Simulation summary

formula	space group	system	functional	result
Ra2PdO3	Immm, No. 71	-	r2SCAN	cell parameter a 4.001 Å; lattice parameter b 4.155 Å; length of lattice vector c 13.62 Å
KCl3	P-1	(001) surface, 15.2 Å film	PBEsol	specific surface energy 0.06 J/m2
BaCaAuO2Cl	P2/m	-	HISS	longitudinal sound speed in the polycrystalline material 3.745 km/s; S-wave velocity of the polycrystalline material 1.915 km/s; Debye temperature derived from elastic moduli 226.8 K
CoNi2Al4	C2/m, No. 12	(0 0 1) slab, 12.4 Å film	r2SCAN	specific surface energy 2.50 J/m2
phi-Mn3Al10	-	-	N12	average DOS within approximately ±0.4 eV of the Fermi level 0.545 states/eV per atom; spin polarisation in the vicinity of the Fermi level 7.42 %; largest single-site spin moment (m_max) 1.017 μ_B
Nb5W2	I4/mmm	neutral Nb vacancy (site 1 of 3), 35-atom cell	HSE06	average DOS within approximately ±0.4 eV of the Fermi level 0.813 states/eV per atom
Pd6Ge2Sb	P-62m	(10-10) surface, 12.3 Å film	PBEsol	average DOS within approximately ±0.2 eV of the Fermi level 0.284 states/eV per atom
Ca2CdAsBi	Cmc2_1, No. 36	-	MACE-MPA-0 (machine-learned potential)	cell volume per atom 28.6 Å³/atom